Calculated properties

We ran r2SCAN on Ga7NP3Sb3 (space group R3m, no. 160) and found that its energy of formation is -0.16 eV/atom.
We ran PBEsol on Ca3SbBrCl2 (space group P4/mmm) and found that its energy of formation is -1.86 eV/atom.
When HfTaNb2C2 (space group P3m1, no. 156) is calculated with PBEsol, the energy of formation is -0.59 eV/atom.
We ran r2SCAN+SOC on V3Mo3Ge2Si (space group P-62m, no. 189) and found that its energy of formation is -0.29 eV/atom.